Computed values

crystal	symmetry	system	theory	remark	result
outward diffusion of N at the Si-terminated C54-TiSi2(111) surface	-	axes a < b < c, 1.5 N atoms/nm², from its most stable site up to 2.15 Å deep to that on the surface	BEEF-vdW on rescaled rev-vdW-DF2 geometries	not checked against measurements; the clean surface is partly reconstructed	overall activation barrier E$_a$ (not ZPE-corrected) 0.42 eV
isolated neutral Cd–Ba atom pair	-	lowest electronic state found	scalar-relativistic r²SCAN	-	energy of the HOMO with the atoms 2.4 Å apart -2.42 eV; energy of the HOMO with the atoms 2.6 Å apart -2.92 eV; energy of the HOMO with the atoms 2.8 Å apart -2.92 eV; energy of the HOMO with the atoms 3 Å apart -2.78 eV; energy of the HOMO with the atoms 3.25 Å apart -2.62 eV; energy of the HOMO with the atoms 3.5 Å apart -2.99 eV
bare Mo(110)	-	reaction [C5H7O2]* + Ru(tmm)(CO)3 → [C5H7O2]Ru(tmm)(CO)2* + CO (Ru(tmm)(CO)3 = tricarbonyl(trimethylenemethane)ruthenium) at a full inhibitor layer of acetylacetone (enol) (bound by Hacac → C5H7O2* + ½ H2; 3.3 per nm²), 1.54 nm² cell, gas at 10 Pa	transition-state theory on optB88-vdW//r²SCAN+rVV10	not checked against measurements; a higher saddle may lie on the way; an unconfirmed saddle; with estimated vibrations	base-10 logarithm of the per-site net rate in s⁻¹ at 150 °C, assuming no competing reactions -27.9; base-10 logarithm of the per-site net rate in s⁻¹ at 250 °C, assuming no competing reactions -23.1; base-10 logarithm of the per-site net rate in s⁻¹ at 350 °C, assuming no competing reactions -19.9
beta-Si$_3$N$_4$	P6$_3$/m	silicon monovacancy (V_Si), charge -4, no free-carrier scattering, 1e20 defects/cm³, 300 K, relaxation-time approximation	r²SCAN + T-matrix and Boltzmann transport	this method missed its lab check on dopants that give free carriers; the defect's scattering is probably a little low; this method makes the pure crystal's conductivity far too high; a lower structure may have been missed; this charge state may not be the stable one	phonon frequency at 50% cumulative lattice thermal conductivity 2.7 THz; mean free path below which phonons carry 50% of the heat 420 nm